h-boron nitride [#194], substitutional Be on the B site next to H in an interstitial position (Be$_{B}$–H$_{i}$), at the measured lattice, charge 0, Cs symmetry, atom: the defect's H, with 1 N as neighbours by r2SCAN → H···A distance (A = nearest acceptor faced by N–H, here N) 2.38 Å, nitrogen–nitrogen distance from the donor to the closest acceptor that its N–H bond points towards 3.41 Å, θ(N-H...N) to the closest acceptor in front of the N-H bond 180 °
first intermediate in the aqueous cleavage of the Ge-Ge bond of Ge(GeH3)(OH)2-GeH3 (a cluster model of germanium) by HF2⁻, 1 further explicit water, etchant at 1 mol/L, associative path; at this point: adduct by B3LYP-D4/C-PCM → distance between the central Ge and the leaving Ge 2.441 Å, new Ge–F bond length 2.067 Å, angle between the newly formed bond and the leaving-group bond 87 °
zinc-blende carborundum, substitutional Sn on the C site (Sn$_{C}$), q = +2, S = 2/2, without phonon–carrier scattering, n$_{def}$ = 1×10²⁰ cm⁻³ by HSE06 (partly with r²SCAN force constants) + T-matrix and Boltzmann transport (remark: the same calculation in r2SCAN missed its lab check on dopants that give free carriers; leaves out scattering by the defect's spin or reorientation; rough, as its electronic state depends on the k-points) → mode-averaged phonon scattering rate at 2 THz due solely to defect-induced mass disorder 1.2 ns⁻¹, mode-averaged phonon scattering rate at 3 THz due solely to defect-induced mass disorder 10 ns⁻¹, mode-averaged phonon scattering rate at 4 THz due solely to defect-induced mass disorder 79 ns⁻¹, mode-averaged phonon scattering rate at 6 THz due solely to defect-induced mass disorder 300 ns⁻¹, mode-averaged phonon scattering rate at 8 THz due solely to defect-induced mass disorder 83 ns⁻¹, mode-averaged phonon scattering rate at 12 THz due solely to defect-induced mass disorder 72 ns⁻¹
Si(100)(2×1) with two I atoms per dimer (one on each Si), etch step (*Si)2(*SiI)SiI + H2O(g) → (*Si)2(*SiI)Si(OH) + HI(g) (H2O replacing I), cell area 1.18 nm² by rev-vdW-DF2//r²SCAN+rVV10 (remark: not checked against measurements; includes the strain of a crowded layer) → pre-reaction adsorption energy (negative = favorable) -0.16 eV, reaction energy ΔE$_{r}$ (free reactants → free products) 0.05 eV, reaction energy from separated reactants to adsorbed products -0.27 eV, E$_{des}$ of the gaseous product 0.33 eV
amorphous In-Zn oxide (In:Zn = 1:2), Zn atom (bonded to 4 O at 1.96 to 1.99 Å), defect-free, quenched sample 4 by r2SCAN (remark: such values missed their lab check; a learned potential made the glass) → zinc-67 quadrupolar coupling C_Q -10.2 MHz, asymmetry parameter η of the electric field gradient tensor 0.87
the reaction MoCp2Cl2* + Zn* → MoCp2Cl* + ZnCl* on Mo(110) by harmonic transition-state theory on optB88-vdW//rev-vdW-DF2 (remark: the same calculation in rev-vdW-DF2 missed its lab check on barriers; an adsorbate's ring lies on the surface, and has nearly left its metal; the barrier may be far too high, as the path may not begin at the reactant's lowest pose; DFT didn't follow the whole path) → log10 of the backward rate constant in site⁻¹ s⁻¹ at 300 °C and unit coverages -23.7
ordered Ga₀.₈₇₅Al₀.₁₂₅As [F4̄3m], Bi-for-Al substitution, atomically ordered alloy by DD-RSH-CAM → Bi–As nearest-neighbour bond length for charge +2 2.67 Å, off-center displacement of Bi (charge state +2) 0.05 Å, Bi–As nearest-neighbour bond length for charge 0 2.75 Å, off-center displacement of Bi (charge state 0) 0.26 Å
clean GaN(10-10), band of the O-H stretch of weakly hydrogen-bonded OH bonded to Ga (one mode per cell) at the reacting site after the step H2O(g) → OH* + H* (at two bonded surface atoms (bare Ga and bare N)), 1.3 nm² cell by rev-vdW-DF2 (remark: not checked against measurements; the product may have lower forms) → IR intensity per cell with the field normal to the surface 0.9 km/mol
ordered Hf$_{0.5}$Zr$_{0.5}$O$_{2}$ [#7], substitutional C on the O site next to substitutional W on the Hf site (C$_{O}$–W$_{Hf}$), polar orthorhombic phase, Hf and Zr in alternate (001) planes, charge -1, spin 1/2, on the O site with 1 Hf and 2 Zr at a mean 2.11 Å, about C1 symmetry, nucleus: Zr with 6 O at 2.10 to 2.28 Å and 1 C at 2.15 Å, 3.53 Å from the atom with the most spin by PBEsol on HSE06 geometries (remark: hardly checked against measurements for such a metal; the isotropic part lacks core polarization) → ⁹¹Zr anisotropic hyperfine coupling constant b (A∥ = a + 2b) 0.61 MHz
hydroxylated wurtzite ZnO(0001) surface with a bridging OH density of 5.6 nm⁻², reaction O-In(acac)2* + H2O → O-In(OH)(acac)* + Hacac (co-reactant's ligand exchange; following O-H* + In(acac)3 → O-In(acac)2* + Hacac; the grafted In is bonded to one O and one OH of the surface), 1.08 nm² supercell by ωB97M-V//r²SCAN+rVV10 (remark: r2SCAN+rVV10 missed its lab check on barriers; a lower path may exist; the polar slab has an unscreened field) → forward barrier from an intermediate state 1.02 eV, ΔE$_{TS}$ with reactants at infinite separation as reference -0.11 eV, barrier for the back reaction out of an intermediate 1.01 eV, overall energy barrier including desorption (largest rise from any state to a later one) 2.08 eV
α-quartz SiO2(10-10) with 7.6 vicinal silanols per nm², after adsorbing 4.6 HF per nm², reaction HF(g) → HF(surface, split or whole), 1.31 nm² supercell by r²SCAN+rVV10 (remark: not checked against measurements) → mean reaction energy between zero coverage and this coverage -0.85 eV, mean energy change of the reaction on going from 3.1 nm⁻² to this coverage -0.84 eV
Br-covered Rh(100) at a coverage of 13.9 Br atoms/nm², starting from the clean surface, 1.15 nm² supercell by r²SCAN+rVV10 (remark: a rebuilt layer, which a real surface needn't reach; from a provisional projection; its electronic state is in doubt) → mean ICOHP in the starting surface of the rhodium–rhodium back bonds that remain intact, surface Rh subsequently bonded to 2 added Br -1.31 eV, ICOHP_avg,after of retained Rh–Rh back bonds for surface Rh coordinated by 2 added Br -1.30 eV
gas-phase dissociative electron attachment e⁻ + BCl$_{2}$(hmds) → BCl$_{2}$ + hmds⁻, hmds: bis(trimethylsilyl)amido by B2GP-PLYP-D3(BJ)//ωB97X-D3(BJ) (remark: not checked against measurements) → thermodynamic threshold energy at 0 K 3.04 eV
C on O's site with added H near the interface of amorphous SiO2 on amorphous InGaZnO4, 1.2 Å into the amorphous SiO2 from interface 1 by HISS (remark: one site in one model; not checked against measurements) → hydrogen binding energy (positive when bound, relative to the free atom) for a charge-conserving reaction at q = 0 4.27 eV, hydrogen binding energy (positive when bound, relative to the free atom) for a charge-conserving reaction at q = -1 4.55 eV
zinc-blende cadmium(II) telluride [#216], substitutional Ag on the Cd site next to the Te vacancy (Ag$_{Cd}$–V$_{Te}$), charge +1, atom: Ag with 3 Te at 2.71 Å, part of the defect by r2SCAN → Ag Bader charge q (ground state) 0.12 e
a shorted capacitor of wurtzite Ga0.67Sc0.33N (0001) between Re(0001) electrodes, 8 cation planes thick, ordered alloy with zigzag chains of the rarer cation, hcp Re strained to fit the film, single domain, at the interface that the polarization points toward by r²SCAN+rVV10 (remark: not checked against measurements; an interface reacted) → area-normalised count of contacts from film scandium to electrode rhenium 17.6 per nm², d$_{min}$(Sc_film–Re_electrode) 2.68 Å, ⟨d⟩ of Sc(film)–Re(electrode) contacts 3.54 Å, area-normalised count of contacts from film gallium to electrode rhenium 21.1 per nm², d$_{min}$(Ga_film–Re_electrode) 2.82 Å, ⟨d⟩ of Ga(film)–Re(electrode) contacts 2.88 Å
monoclinic hafnium(IV) oxide [#14], substitutional Ca on the Hf site next to substitutional N on the O site (Ca$_{Hf}$–N$_{O}$), charge 0, spin 1/2, on the O site with 3 Hf at a mean 2.08 Å, about C1 symmetry, nucleus: O with 3 Hf at 2.05 to 2.12 Å, 2.53 Å from the atom with the most spin by DD-PBE0 on HSE06 geometries → ¹⁷O Fermi contact term -7.19 MHz, ¹⁷O anisotropic HFCC A$_{aniso}$ (A∥ = A$_{iso}$ + 2A_aniso) -5.31 MHz, ¹⁷O NQCC -0.93 MHz, spin-up minus spin-down electron count in the atom's Voronoi cell 0.029 electrons
TaP [I41md], free-standing 0.57 nm thick (001) film, 4 atomic layers, unlike faces with the top one Ta-terminated, with 9 Cl atoms/nm² adsorbed in an ordered layer on the top face, 300 K, current along the more conductive in-plane <100> axis by PBEsol + non-self-consistent spin-orbit coupling on rescaled r²SCAN geometries (remark: not checked against measurements) → conductance per unit width in the ballistic limit (Fermi energy shifted by -0.2 eV) 5.71 G₀/nm, conductance per unit width in the ballistic limit (Fermi energy shifted by -0.1 eV) 5.58 G₀/nm, conductance per unit width in the ballistic limit (Fermi energy shifted by +0.1 eV) 5.72 G₀/nm, conductance per unit width in the ballistic limit (Fermi energy shifted by +0.2 eV) 4.68 G₀/nm
third transition state of the wet etch of Si by aqueous OH⁻, for cleavage of the Si-Si bond of the cluster Si(SiH$_{3}$)(OH)$_{2}$-SiH$_{3}$, 2 further explicit waters, etchant at 1 mol/L, associative path; at this point: H transfer by ωB97M-V/SMD//B3LYP-D4 → partial charge on the central Si from IAO population analysis 1.52 e, leaving Si atom charge (IAO) -0.07 e
layered hexagonal phase of ZnS with a magnesium cation fraction of 50%, constrained to stay flat, fully relaxed, single Zn$_{24}$Mg$_{24}$S$_{48}$ SQS by HSE06 on r²SCAN+rVV10 geometries (remark: not checked against measurements) → VBO vs. wurtzite phase, anion-site alignment 0.50 eV, CBM offset from the wurtzite phase with alignment at the anions -0.55 eV
adsorbate-free hexagonal La$_{2}$O$_{3}$(0001), etch step CH2F2(g) → CH2F (on 1 La and 1 O) + F (on 3 La), with the surface's La-O formed (CH2F2 breaking its C-F bond), cell area 1.20 nm² by r²SCAN+rVV10 → fluorine–carbon separation in the transition state for the bond that breaks 1.94 Å, TS imaginary frequency (lower bound) 624 cm^-1
C2H2 adsorbed on Al-terminated Ni2Al3(10-11) by rev-vdW-DF2 (remark: this method missed its lab check) → chemisorption or physisorption energy (negative if bound) -2.91 eV, E$_{f}$ (vs. CH$_{4}$(g), H$_{2}$(g)) 1.60 eV
bare bixbyite In$_{2}$O$_{3}$(111) slab, etch step Cl2(g) → Cl (on 1 In and 1 O) + Cl (on 2 In), with the surface's In-O parted (Cl2 breaking its Cl-Cl bond), cell area 1.78 nm² by transition-state theory on HSE06-D3(BJ)//r²SCAN+rVV10 (remark: not checked against measurements; a barrierless path may exist; a lower path may exist) → log10 reaction rate (s⁻¹ per free site, from gas, 1 Torr, 250 °C) 4.2, log10 reaction rate (s⁻¹ per free site, from gas, 1 Torr, 600 °C) 3.4, log10 of the forward rate constant (s⁻¹) at 25 °C, starting from the adsorbed reactant 7.5, log10 of the forward rate constant (s⁻¹) at 250 °C, starting from the adsorbed reactant 9.4, log10 of the forward rate constant (s⁻¹) at 600 °C, starting from the adsorbed reactant 10.4
amorphous In-Zn-O with In:Zn = 2:1, O atom (bonded to 2 In and 2 Zn; 3.53 Å from the defect) at interstitial H (charge -1; as a hydroxyl; nearest metals In at 2.2 Å, In at 2.5 Å, Zn at 2.5 Å, In at 2.9 Å and Zn at 3.2 Å) by LAK on r²SCAN geometries (remark: such values missed their lab check; a learned potential made the glass; it may ionize in a larger cell; metals trap two of the electrons, and in HSE06 such forms are almost never as stable as charge +1) → NQCC C_Q for ¹⁷O 3.38 MHz
Hf$_{0.5}$Zr$_{0.5}$O$_{2}$/SiO$_{2}$ on a (001)-oriented silicon substrate, O atom (bonded to 1 H at 0.97 Å, 1 Si at 1.70 Å and 1 Zr at 2.22 Å; bonded to the added H; 2.3 Å into the amorphous SiO2 from the SiO2/Hf0.5Zr0.5O2 interface nearest the channel's lower face) at interstitial H (charge +1; 2.8 Å into the amorphous SiO2 from the SiO2/Hf0.5Zr0.5O2 interface nearest the channel's lower face) in a stack by PBEsol ΔSCF on HSE06 geometries (remark: atoms' shifts narrowly missed their lab check; one small model of the interface; a final state kept from drawing electrons into an empty level) → O 1s BE shift vs. the same atom without the defect 2.74 eV, initial-state contribution to the O 1s core-level shift relative to the same atom without the defect 2.02 eV, O 1s chemical shift due to final-state effects, relative to the same atom in the defect-free system 0.72 eV
association complex formed by SnH$_{3}$(CH$_{3}$) and AlH$_{3}$ in the gas phase before they exchange ligands to yield SnH$_{4}$ and AlH$_{2}$(CH$_{3}$), singlet spin state by ωB97X-D3(BJ) → Sn–C distance (bond broken in the reaction) 2.11 Å, Mayer bond order (MBO) of the Sn–C bond cleaved during the reaction 1.08, Al–H distance (bond broken in the reaction) 1.60 Å, Mayer bond order (MBO) of the Al–H bond cleaved during the reaction 0.89, r(Sn–H) for the bond made in the reaction 2.91 Å, Mayer bond order (MBO) of the Sn–H bond created during the reaction 0.05
TiSi [Pnma], P trapped at a vacancy of Si, P next to 2 Si and 7 Ti by r2SCAN (remark: not checked against measurements) → binding energy E$_{b}$ between the vacancy and the P interstitial (zero-point vibrations omitted, positive if binding is favourable) 6.38 eV, vacancy trapping energy of interstitial phosphorus with zero-point correction (positive when trapping is favorable) 6.39 eV
O vacancy near the interface of SiO$_{2}$ on Si$_{0.5}$Ge$_{0.5}$(001) at its own lattice constant, layer: amorphous SiO$_{2}$, distance from interface 1: 3.1 Å, bonded atoms: 2 Si by HSE06 (remark: one site in one model; one charge is only metastable; not converged with the cell's size; this method missed its lab check) → Fermi level position above the Si$_{0.5}$Ge$_{0.5}$ VBM where the stable charge state changes between +2 and +1 -0.62 eV, depth of the (+2/+1) level below the Si$_{0.5}$Ge$_{0.5}$ conduction band minimum 1.55 eV, Fermi level above the amorphous SiO$_{2}$ VBM at which charge states +2 and +1 have equal formation energy 3.64 eV, (+2/+1) charge transition level below the CBM of amorphous SiO$_{2}$ 3.83 eV, Fermi level position above the Si$_{0.5}$Ge$_{0.5}$ VBM where the stable charge state changes between +2 and 0 -1.62 eV, depth of the (+2/0) level below the Si$_{0.5}$Ge$_{0.5}$ conduction band minimum 2.54 eV
amorphous In-Ga-O with In:Ga = 1:2, Ga atom (bonded to 5 O; to 4 O without the defect; 3.98 Å from the defect) at an O vacancy (charge 0; the missing O was bonded to 3 Ga; nearest metals Ga at 1.4 Å, Ga at 1.6 Å, Ga at 2.3 Å, In at 3.2 Å and In at 3.7 Å) by r2SCAN (remark: such values missed their lab check; a learned potential made the glass; includes a lasting rearrangement of the glass; the sign means little, as η is near 1) → C_Q(⁷¹Ga) 19.0 MHz, asymmetry parameter η of the electric field gradient tensor 0.91
argutite (germanium(IV) oxide), substitutional Tc on the Ge site (Tc$_{Ge}$), charge -1, spin 1, about D2h symmetry, nucleus: Ge with 6 O at 1.83 to 1.93 Å, 2.9 Å from the atom with the most spin, mean of 2 alike by HSE06 (remark: the isotropic part lacks core polarization) → ⁷³Ge principal hyperfine coupling constant of smallest magnitude 4.60 MHz, principal HFCC A(⁷³Ge), intermediate in magnitude 4.77 MHz, largest-magnitude principal value of the ⁷³Ge hyperfine tensor 4.95 MHz
N_O near the a-Al$_{2}$O$_{3}$/a-In$_{3}$GaZn$_{2}$O$_{8}$ interface, at a depth of 0.1 Å in amorphous In$_{3}$GaZn$_{2}$O$_{8}$ from interface 1, with 1 Al, 1 Ga and 1 In nearest neighbors by HSE06 (remark: one site in one model) → total spin magnetic moment (q = +1) 0.00 μ_B, shortest bond length of the N atom, to O, charge state +1 1.519 Å, atomic charge of N in the intrinsic atomic orbital basis, charge state +1 -0.59 e
orthorhombic molybdenum mononitride [#62], P interstitial migration, at rest P takes a site of N and pushes that atom out, at the highest saddle for diffusion in three dimensions, P next to 1 N, host Mo displaced off the lattice sites by r2SCAN → shortest P-N interatomic distance 1.66 Å, off-centre distance of phosphorus from the closest ideal molybdenum site (vacated) 1.09 Å, P hop length 1.72 Å